We ran r2SCAN meta-GGA on Ca2Y2HfCO2N2 (#139) and found that its volume is 13.9 A^3/atom.
When Hf3Zn3N (#227) is calculated with r2SCAN meta-GGA, the elongation of the crystal's equilibrium form is 1, the Wulff shape flatness is 1, the surface energy weighted by Wulff facet area fractions is 2.01 J/m², the formation energy at a particle size of 5 nm is -0.563 eV/atom and the equilibrium morphology sphericity is 0.98.
When the (0001) surface of BSe (P63/mmc) is calculated with r²SCAN+rVV10, the ionisation potential from a semi-local functional is 4.94 eV and the CBM depth below vacuum (semi-local functional) is 3.42 eV.
We ran the study of adsorption in HSE06 (starting from r²SCAN's structures) on the (111) surface of Zr3In (Pm-3m) and found that its H adsorption energy (HSE06) is -1.36 eV.
We ran r2SCAN meta-GGA on RhPtSb2 (P-3m1) and found that its ρ is 11.28 g/cm^3, its energy relative to the most stable decomposition products is 2 meV atom⁻¹, its crystal binding energy relative to isolated atoms is 4.53 eV/atom and its density of states at the Fermi level is 0.45 per eV per atom.
When Li3Ca2PN4 (#12) is calculated with DD-RSH-CAM, the computed band gap is 3.97 eV.
We ran r²SCAN+rVV10 on the neutral Cu vacancy (V_Cu) in PdCuBe4 (#216) (Cu-rich) and found that its defect formation energy is 1.78 eV.
We ran r2SCAN meta-GGA on the (103) surface of Cu2VO4 (#141) and found that its surface formation energy is 0.58 J/m².
When the neutral O vacancy (V_O) in Li3Mg2NbO6 (#12) (O-rich) is calculated with HSE06 hybrid DFT, the defect formation energy is 6.68 eV.
When BiTeOF7 (P21) is calculated with derived from HSE06, and from the study of self-trapping (r²SCAN+rVV10, with the carrier's self-interaction removed), with any spin-orbit correction, the computed energy gap, corrected for any spin-orbit coupling, minus the depth of the self-trapped electron state below the CBM is 0.94 eV.
When PtSn2Te (#164) is calculated with r²SCAN+rVV10, the ρ is 8.98 g/cm^3, the energy relative to the most stable decomposition products is 164 meV atom⁻¹, the crystal binding energy relative to isolated atoms is 4.18 eV/atom and the density of states at the Fermi level is 0.35 per eV per atom.
When the (118) surface of Zr2ZnGa5 (I4/mmm) is calculated with r2SCAN meta-GGA, the work function is 4.28 eV.
When the (110) surface of cristobalite-like GeSe2 (#122) is calculated with r²SCAN+rVV10, the surface formation energy is 0.48 J/m².
When Na26ScNb7O32 (#1) is calculated with r2SCAN meta-GGA, the total magnetic moment per atom is 0.00 Bohr magnetons per atom.
We ran r2SCAN meta-GGA on NiPSe (#61) and found that its volume is 15.6 A^3/atom.
We ran the study of adsorption in HSE06+D4 (starting from r²SCAN+rVV10's structures) on the (4-3-11) surface of KBe6I13 (#148) and found that its ΔE_ads(CO) at the HSE06-D4 level is -0.92 eV.
When Mn2Co6Al7Pb (#129) is calculated with r2SCAN meta-GGA, the computed band gap is 0.00 eV.
When Co3Mn4O14 (#9) is calculated with r²SCAN+U (remark: the magnetic order is undecided), the total magnetic moment per atom is 0.62 Bohr magnetons per atom.
We ran G₀W₀@r²SCAN (with r²SCAN's spin-orbit coupling added) on HgBeTe2 (#122) and found that its smallest direct bandgap in single-shot GW (G₀W₀) with spin–orbit effects is 1.78 eV and its computed difference between the direct and fundamental band gaps (G0W0+SOC) is 0.00 eV.
When Ca3Pd4Sn13 (#223) is calculated with r2SCAN meta-GGA, the ρ is 7.25 g/cm^3, the energy relative to the most stable decomposition products is 41 meV atom⁻¹, the crystal binding energy relative to isolated atoms is 3.68 eV/atom and the density of states at the Fermi level is 0.29 per eV per atom.
When NiInRh2O6 (#146) is calculated with r2SCAN meta-GGA, the volume is 10.8 A^3/atom.
When BiB3S6 (#176) is calculated with r2SCAN meta-GGA, the computed band gap is 2.17 eV.
We ran r2SCAN meta-GGA on the (010) surface of Ti3Ag2Al4 (#65) and found that its r2SCAN-calculated fluorine adsorption energy ΔE_F is -1.75 eV.
When the (10-13) surface of YPdSb (#186) is calculated with r²SCAN+rVV10, the surface formation energy is 1.33 J/m².